First-principles data

At the scalar-relativistic Hartree-Fock level, a neutral Tc atom interacting with a neutral In atom in vacuum (lowest state identified, spin-unrestricted SCF) (remark: unlike r2SCAN's) shows a N↑ − N↓ at 0.8 Å separation of 2, a N↑ − N↓ at 0.9 Å separation of 2, a N↑ − N↓ at 1 Å separation of 2, a N↑ − N↓ at 1.1 Å separation of 2, a N↑ − N↓ at 1.4 Å separation of 2 and a N↑ − N↓ at 1.5 Å separation of 4.
According to scalar-relativistic ωB97M-V, a neutral Hg atom interacting with a neutral Bi atom in vacuum (lowest state identified, spin-unrestricted SCF) (remark: unlike r2SCAN's) has a N↑ − N↓ at 2.4 Å separation of 1.